Cr3GaTiSe8 (space group #160) by HSE => calculated max. energy gap near E_F 0.683 eV, calculated energy gap between occupied and unoccupied states 0.683 eV, maximum local spin moment 3.095 Bohr magnetons